1. monoclinic ZrO₂, gold-for-zirconium substitution, spin state with total moment 1 μB for defect charge -4 and 0 μB for defect charge -5: DFT-HSE06 (remark: it has rearranged away from the named sites; one charge is never the lowest (negative U); an unsure charge correction; such energies were too low in their lab check) vertical photoionization energy for electron emission from charge state -5 2.41 eV
2. rutile (TiO₂), palladium-for-titanium substitution, spin state with total moment 2 μB for defect charge +2 and 1 μB for defect charge +1: HISS (remark: the same atoms are lower as another defect; depends on the cell's size; the host also self-traps holes; such values missed their lab check) vertical photoionization energy for hole emission from charge state +2 1.99 eV